Computed values

InGaZnO4 (P2/m), Si on Ga's site next to a vacancy of Ga, Ga and Zn ordered in rows, charge -1, spin 1/2, about C1 symmetry, nucleus: Zn with 4 O at 1.97 to 2.00 Å, 2.0 Å from the atom with the most spin by HSE06 (remark: this charge is never the stable one) -> eQV_zz/h (⁶⁷Zn) 10.1 MHz, quadrupolar asymmetry parameter ηQ 0.54, Voronoi spin population of the atom 0.002 electrons, s-orbital spin population in the atom's PAW sphere -0.004 electrons, p-orbital spin population in the atom's PAW sphere -0.005 electrons, d-orbital spin population in the atom's PAW sphere 0.010 electrons
NH2 adsorbed on Co/Si-terminated CoSi(100) by optB88-vdW//rev-vdW-DF2 (remark: the same calculation in rev-vdW-DF2 missed its lab check) -> E_f (vs. NH3(g), H2(g)) -0.96 eV
amorphous In2O3, O atom (bonded to 3 In; 2.25 Å from the defect) at interstitial H (charge -1; as a hydroxyl; nearest metals In at 2.7 Å, In at 2.8 Å, In at 2.9 Å, In at 3.0 Å and In at 3.1 Å) by r2SCAN (remark: not checked against measurements; a learned potential made the glass; it may ionize in a larger cell; metals trap two of the electrons, and in HSE06 such forms are almost never as stable as charge +1; without the cell's charged background, about 0.2 eV higher per unit of positive charge; with the core hole its sign may differ) -> ΔEB(O 1s, initial state) with respect to the pristine-film O average -0.46 eV, defect-induced initial-state shift in the O 1s binding energy of the same atom 0.09 eV
BaAl2Ge2 (I4/mmm), r2SCAN structure by r2SCAN + Boltzmann transport with a constant mean free path (remark: not checked against measurements) -> relative resistivity change in a transverse magnetic field (orbital effect, averaged over three axes, B times mean free path of 100 T nm) 3.4 %, relative resistivity change in a transverse magnetic field (orbital effect, averaged over three axes, B times mean free path of 1000 T nm) 93 %, longitudinal orbital MR ratio [ρ(B) − ρ(0)]/ρ(0) at Bℓ = 100 T nm, three-axis mean 0.66 %, longitudinal orbital MR ratio [ρ(B) − ρ(0)]/ρ(0) at Bℓ = 1000 T nm, three-axis mean 9.5 %